DFT results

Calculations on acetylacetone (enol) adsorbed on GaN(10-10), with one F on each top Ga and one H on each top N (coverage 1.01 per nm², intact) with r²SCAN+rVV10 yield a deformation energy of the surface of 0.08 eV, an adsorbate preparation energy of 0.03 eV, an interaction term of the adsorption energy, with adsorbate and surface in their deformed geometries of -0.99 eV and a non-local van der Waals contribution to the adsorption energy of -0.36 eV.
With r²SCAN+rVV10, we obtain for WF6 adsorbed on fluorinated bixbyite Y2O3(111), with 9.3 F per nm² (coverage 0.52 per nm², intact) (remark: one of several forms of this termination) a deformation energy of the surface of 1.07 eV, an adsorbate preparation energy of 2.87 eV, an interaction term of the adsorption energy, with adsorbate and surface in their deformed geometries of -6.40 eV and a non-local van der Waals contribution to the adsorption energy of -0.43 eV.
With r²SCAN+rVV10, we obtain for pyridine adsorbed on a free monolayer of MoSe2 (coverage 0.66 per nm², intact) a deformation energy of the surface of 0.00 eV, an adsorbate preparation energy of 0.00 eV, an interaction term of the adsorption energy, with adsorbate and surface in their deformed geometries of -0.47 eV and a non-local van der Waals contribution to the adsorption energy of -0.32 eV.
With r²SCAN+rVV10, we obtain for SiH(NMe2)3 adsorbed on bare hexagonal La2O3(0001) (molecular adsorbate, areal density 0.83 nm⁻²) a deformation energy of the surface of 0.96 eV, an adsorbate preparation energy of 3.62 eV, an interaction term of the adsorption energy, with adsorbate and surface in their deformed geometries of -5.93 eV and a non-local van der Waals contribution to the adsorption energy of -0.76 eV.
With r²SCAN+rVV10, we obtain for Zr(NEtMe)4 adsorbed on bare TiN(111), ending in Ti (molecular adsorbate, areal density 0.68 nm⁻²) (remark: the slab's magnetism is unchecked; the slab's magnetism is probably much exaggerated; at best metastable, as a reacted form is lower in r2SCAN+rVV10) a deformation energy of the surface of 0.15 eV, an adsorbate preparation energy of 1.66 eV, an interaction term of the adsorption energy, with adsorbate and surface in their deformed geometries of -5.31 eV and a non-local van der Waals contribution to the adsorption energy of -1.38 eV.
Calculations on AcOH/Ag(111) (clean surface) (molecular adsorbate, areal density 0.87 nm⁻²) with r²SCAN+rVV10 yield a deformation energy of the surface of 0.01 eV, an adsorbate preparation energy of 0.03 eV, an interaction term of the adsorption energy, with adsorbate and surface in their deformed geometries of -0.57 eV and a non-local van der Waals contribution to the adsorption energy of -0.23 eV.
With r²SCAN+rVV10, we obtain for atomic N adsorbed on α-cristobalite SiO2(101) with 4.9 Si-H per nm² (coverage 0.61 per nm²) (remark: at best metastable, as a reacted form is lower in r2SCAN+rVV10; a bond of the surface opens) a deformation energy of the surface of 3.82 eV, an interaction term of the adsorption energy, with adsorbate and surface in their deformed geometries of -4.15 eV, a non-local van der Waals contribution to the adsorption energy of -0.08 eV, a ΔZPE_ads of 0.10 eV and an ω<sub>max</sub> of the adsorbate (harmonic) of 1045 1/cm.
With r²SCAN+rVV10, we obtain for AlN(10-10) with one OH on each top Al and one H on each top N, with adsorbed MoO<sub>2</sub>Cl<sub>2</sub> (molecular adsorbate, areal density 1.08 nm⁻²) (remark: the surface is metastable, as it has a lower form) a deformation energy of the surface of 0.63 eV, an adsorbate preparation energy of 1.14 eV, an interaction term of the adsorption energy, with adsorbate and surface in their deformed geometries of -3.37 eV, a non-local van der Waals contribution to the adsorption energy of -0.44 eV, a ΔZPE_ads of 0.02 eV and an ω<sub>max</sub> of the adsorbate (harmonic) of 1021 1/cm.
Calculations on CH<sub>4</sub> on α-Al<sub>2</sub>O<sub>3</sub>(0001) after chlorination, with terminal Cl at 5.1/nm² and bridging OH at 5.1/nm² (molecular adsorbate, areal density 0.73 nm⁻²) with r²SCAN+rVV10 yield a deformation energy of the surface of 0.00 eV, an adsorbate preparation energy of 0.00 eV, an interaction term of the adsorption energy, with adsorbate and surface in their deformed geometries of -0.08 eV, a non-local van der Waals contribution to the adsorption energy of -0.06 eV, a ΔZPE_ads of 0.02 eV and an ω<sub>max</sub> of the adsorbate (harmonic) of 3146 1/cm.
With r²SCAN+rVV10, we obtain for ZnEt2 adsorbed on bare tetragonal SrTiO3(001), SrO-ended (coverage 0.83 per nm², intact) (remark: the real surface's reconstruction is left out) a deformation energy of the surface of 0.20 eV, an adsorbate preparation energy of 0.61 eV, an interaction term of the adsorption energy, with adsorbate and surface in their deformed geometries of -2.36 eV and a non-local van der Waals contribution to the adsorption energy of -0.41 eV.
Calculations on SF<sub>4</sub>/m-HfO<sub>2</sub>(-111) (clean surface) (molecular adsorbate, areal density 0.76 nm⁻²) with r²SCAN+rVV10 (remark: at best metastable, as a reacted form is lower in r2SCAN+rVV10) yield a deformation energy of the surface of 0.31 eV, an adsorbate preparation energy of 0.56 eV, an interaction term of the adsorption energy, with adsorbate and surface in their deformed geometries of -1.86 eV, a non-local van der Waals contribution to the adsorption energy of -0.32 eV, a ΔZPE_ads of 0.02 eV and an ω<sub>max</sub> of the adsorbate (harmonic) of 807 1/cm.
With r²SCAN+rVV10, we obtain for aniline adsorbed on GaAs(100)-(2×2), ending in As-S pairs (coverage 0.78 per nm², intact) a deformation energy of the surface of 0.03 eV, an adsorbate preparation energy of 0.01 eV, an interaction term of the adsorption energy, with adsorbate and surface in their deformed geometries of -0.71 eV and a non-local van der Waals contribution to the adsorption energy of -0.37 eV.
Calculations on W(CO)<sub>6</sub> on hydroxyl-covered rutile SnO<sub>2</sub> (110) with μ1-OH and bridging OH densities of 4.7 and 4.7 nm⁻², respectively (molecular adsorbate, areal density 0.78 nm⁻²) with r²SCAN+rVV10 yield a deformation energy of the surface of 0.02 eV, an adsorbate preparation energy of 0.01 eV, an interaction term of the adsorption energy, with adsorbate and surface in their deformed geometries of -0.49 eV and a non-local van der Waals contribution to the adsorption energy of -0.35 eV.
With r²SCAN+rVV10, we obtain for SiMe2(NMe2)2 adsorbed on bare Cu(100) (coverage 0.99 per nm², intact) a deformation energy of the surface of 0.20 eV, an adsorbate preparation energy of 0.57 eV, an interaction term of the adsorption energy, with adsorbate and surface in their deformed geometries of -2.14 eV and a non-local van der Waals contribution to the adsorption energy of -0.82 eV.
With r²SCAN+rVV10, we obtain for W(CO)6 adsorbed on bare rutile TiO2(110) (coverage 0.87 per nm², intact) a deformation energy of the surface of 0.06 eV, an adsorbate preparation energy of 0.12 eV, an interaction term of the adsorption energy, with adsorbate and surface in their deformed geometries of -1.09 eV and a non-local van der Waals contribution to the adsorption energy of -0.54 eV.
Calculations on O<sub>3</sub> on fluorinated monoclinic ZrO<sub>2</sub>(001) with F_br at 7.5 nm⁻² (molecular adsorbate, areal density 0.93 nm⁻²) with r²SCAN+rVV10 yield a deformation energy of the surface of 0.08 eV, an adsorbate preparation energy of 0.01 eV, an interaction term of the adsorption energy, with adsorbate and surface in their deformed geometries of -0.83 eV, a non-local van der Waals contribution to the adsorption energy of -0.21 eV, a ΔZPE_ads of 0.05 eV and an ω<sub>max</sub> of the adsorbate (harmonic) of 1221 1/cm.
With r²SCAN+rVV10, we obtain for WF<sub>6</sub> on the fully C–H terminated 4H-SiC(000-1) surface (molecular adsorbate, areal density 1.02 nm⁻²) (remark: the gap nearly closes, so it's sensitive to the cell and method) a deformation energy of the surface of 0.01 eV, an adsorbate preparation energy of 0.04 eV, an interaction term of the adsorption energy, with adsorbate and surface in their deformed geometries of -0.46 eV and a non-local van der Waals contribution to the adsorption energy of -0.21 eV.
Calculations on SiHCl<sub>3</sub> at the mono-Cl-terminated Si(111) surface, one Cl per topmost Si (molecular adsorbate, areal density 0.87 nm⁻²) with r²SCAN+rVV10 yield a deformation energy of the surface of 0.00 eV, an adsorbate preparation energy of 0.00 eV, an interaction term of the adsorption energy, with adsorbate and surface in their deformed geometries of -0.29 eV, a non-local van der Waals contribution to the adsorption energy of -0.22 eV, a ΔZPE_ads of 0.01 eV and an ω<sub>max</sub> of the adsorbate (harmonic) of 2300 1/cm.
With r²SCAN+rVV10, we obtain for WF<sub>6</sub>/diamond(111) with 1 ML of H atop the surface C atoms (molecular adsorbate, areal density 1.14 nm⁻²) (remark: the gap nearly closes, so it's sensitive to the cell and method) a deformation energy of the surface of 0.01 eV, an adsorbate preparation energy of 0.04 eV, an interaction term of the adsorption energy, with adsorbate and surface in their deformed geometries of -0.50 eV and a non-local van der Waals contribution to the adsorption energy of -0.22 eV.
Calculations on B<sub>2</sub>H<sub>6</sub> on fluorinated cubic bixbyite In<sub>2</sub>O<sub>3</sub>(111) with F_br at 3.4 nm⁻² (molecular adsorbate, areal density 0.56 nm⁻²) with r²SCAN+rVV10 (remark: at best metastable, as a reacted form is lower in r2SCAN+rVV10) yield a deformation energy of the surface of 0.03 eV, an adsorbate preparation energy of 0.02 eV, an interaction term of the adsorption energy, with adsorbate and surface in their deformed geometries of -0.62 eV and a non-local van der Waals contribution to the adsorption energy of -0.23 eV.
Calculations on hexafluoroacetylacetone (enol) adsorbed on hydroxylated β-Ga2O3(010), with 5.8 terminal OH and 5.8 bridging OH per nm² (molecular adsorbate, areal density 0.73 nm⁻²) with r²SCAN+rVV10 yield a deformation energy of the surface of 1.68 eV, an adsorbate preparation energy of 3.36 eV, an interaction term of the adsorption energy, with adsorbate and surface in their deformed geometries of -6.23 eV and a non-local van der Waals contribution to the adsorption energy of -0.64 eV.
Calculations on SF<sub>6</sub> on clean Al(111) (molecular adsorbate, areal density 0.91 nm⁻²) with r²SCAN+rVV10 (remark: at best metastable, as a reacted form is lower in r2SCAN+rVV10) yield a deformation energy of the surface of 0.00 eV, an adsorbate preparation energy of 0.00 eV, an interaction term of the adsorption energy, with adsorbate and surface in their deformed geometries of -0.20 eV and a non-local van der Waals contribution to the adsorption energy of -0.15 eV.
Calculations on WF<sub>6</sub> adsorbate on MgO(111) hydroxylated to 13.1 bridging OH per nm² (molecular adsorbate, areal density 1.09 nm⁻²) with r²SCAN+rVV10 (remark: at best metastable, as a reacted form is lower in r2SCAN+rVV10; a bond of the surface opens) yield a deformation energy of the surface of 3.96 eV, an adsorbate preparation energy of 3.91 eV, an interaction term of the adsorption energy, with adsorbate and surface in their deformed geometries of -9.76 eV and a non-local van der Waals contribution to the adsorption energy of -0.41 eV.
With r²SCAN+rVV10, we obtain for methyl alcohol adsorbed on an uncovered nickel (100) surface (molecular adsorbate, areal density 1.04 nm⁻²) a deformation energy of the surface of 0.09 eV, an adsorbate preparation energy of 0.05 eV, an interaction term of the adsorption energy, with adsorbate and surface in their deformed geometries of -1.17 eV, a non-local van der Waals contribution to the adsorption energy of -0.24 eV, a ΔZPE_ads of 0.05 eV and an ω<sub>max</sub> of the adsorbate (harmonic) of 3584 1/cm.
With r²SCAN+rVV10, we obtain for RuCp2 adsorbed on Ge(100)-(2×1), with one SH and one H on each dimer, and every SH on the same side of the row (molecular adsorbate, areal density 0.78 nm⁻²) a deformation energy of the surface of 0.01 eV, an adsorbate preparation energy of 0.02 eV, an interaction term of the adsorption energy, with adsorbate and surface in their deformed geometries of -0.74 eV and a non-local van der Waals contribution to the adsorption energy of -0.49 eV.
Calculations on an N adatom on bare W-terminated WC(0001) (surface coverage 1.14 /nm²) with r²SCAN+rVV10 yield a deformation energy of the surface of 0.14 eV, an interaction term of the adsorption energy, with adsorbate and surface in their deformed geometries of -7.09 eV, a non-local van der Waals contribution to the adsorption energy of -0.12 eV, a ΔZPE_ads of 0.09 eV and an ω<sub>max</sub> of the adsorbate (harmonic) of 645 1/cm.
Calculations on Zr(NEtMe)4 adsorbed on bare Ti(0001) (coverage 0.64 per nm², intact) with r²SCAN+rVV10 (remark: may include a change of the slab's magnetic state; the slab's magnetism is unchecked; the slab's magnetism is probably much exaggerated; at best metastable, as a reacted form is lower in r2SCAN+rVV10) yield a deformation energy of the surface of 1.78 eV, an adsorbate preparation energy of 3.13 eV, an interaction term of the adsorption energy, with adsorbate and surface in their deformed geometries of -8.10 eV and a non-local van der Waals contribution to the adsorption energy of -1.38 eV.
With r²SCAN+rVV10, we obtain for acetylacetone (enol) adsorbed on bare GaP(110) (coverage 0.80 per nm², intact) a deformation energy of the surface of 0.16 eV, an adsorbate preparation energy of 0.10 eV, an interaction term of the adsorption energy, with adsorbate and surface in their deformed geometries of -1.43 eV and a non-local van der Waals contribution to the adsorption energy of -0.36 eV.
Calculations on CoCp(CO)2 adsorbed on bare Ta(110) (coverage 0.81 per nm², intact) with r²SCAN+rVV10 yield a deformation energy of the surface of 0.27 eV, an adsorbate preparation energy of 6.91 eV, an interaction term of the adsorption energy, with adsorbate and surface in their deformed geometries of -13.98 eV and a non-local van der Waals contribution to the adsorption energy of -0.87 eV.